First-principles data

Compound, Space group, Case, Method, Remark, Result
PdNiGeSi, "Pmm2, No. 25", -, PBE, -, E_f -0.28 eV per atom
VCoSi(010) surface, "Pnma, No. 62", 7.0-Å-thick slab, r2SCAN, doubtful: it includes the strain energy of another functional's geometry, surface energy σ 3.24 J/m^2
Si2CGe, R3m, -, r2SCAN, -, DOS near EF (about ±0.4 eV) 0.084 states/eV per atom
TiRuO4, -, "(010) thin film, ~13 Å thick ({110} of the parent tetragonal lattice), outermost O replaced by Se", WC, -, net spin moment 0.11 μB per atom
beta-GaAlO3, C2/m, "(001) surface, 16.8 Å film", HSE06@PBE, -, VBM depth below vacuum 8.40 eV
SnSi3CGe3, "P1, No. 1", "neutral C-on-Ge antisite defect (site 2 of 3), simulation box of 32 atoms", LDA, -, calculated energy gap between occupied and unoccupied states 0.025 eV; calculated widest DOS gap near the Fermi level EF 0.264 eV
Mo4SSe3Te4, P3m1, "Sb substituting for Mo (next to 6 Te), 1 in 16", r²SCAN+rVV10, -, a-axis length 3.408 Å; unit-cell parameter c 27.64 Å; volume change per atom 2.181 %
TaRe, Cmmm, -, LDA, -, DOS near EF (about ±0.2 eV) 0.529 states/eV per atom; mean carrier speed at the Fermi energy 7.036 10⁵ m/s
SnPbO2, "P4/nmm, No. 129", "two-dimensional structure, 4L", PBE, -, calculated energy gap 0.86 eV
Li2CSe3, "P6_3/mcm, No. 193", "B replacing C, doped with 16.7% boron", LAK, doubtful, DOS near EF (about ±0.4 eV) 0.160 states/eV per atom
TiSiO4, "P2, No. 3", "neutral Ti vacancy (site 2 of 2), simulation box of 36 atoms", HSE03, -, calculated energy gap between occupied and unoccupied states 1.938 eV; total magnetic moment per cell 4 Bohr magnetons; max. atomic spin moment ms 0.750 Bohr magnetons
MoSi2-type Ti2Zn, -, -, PBE, -, DOS near EF (about ±0.2 eV) 0.982 states/eV per atom; mean carrier speed at the Fermi energy 2.757 10⁵ m/s